Compound & Case & Theory & Remark & Result \\
\hline
bare siloxane-terminated α-quartz SiO$_{2}$(0001) & reaction GaMe3 → GaMe2* + Me* (dissociative adsorption), simulation box cross-sectional area: 1.44 nm2 & r²SCAN+rVV10 & another bond may react more easily; may be largely strain & surface-normal dipole change per cell (outward positive), from the surface before the step to the adsorbed products 0.83 e Å \\
Ge(100)-(2×1), with one F on each dimer atom & etch step F2(g) → F (on a further Ge and a further Ge) + F (on the site's neighbour Ge), with the surface's Ge-Ge parted (the first reaction of F2 near the Ge-Ge back bond of (*Ge)2(*GeF)GeF), 1.28 nm² cell & r²SCAN+rVV10 & - & change in outward dipole moment per cell from the initial surface to the transition state -0.01 e Å; out-of-plane dipole change per cell with the reaction products still adsorbed (relative to the surface before reaction, positive outwards) -0.02 e Å \\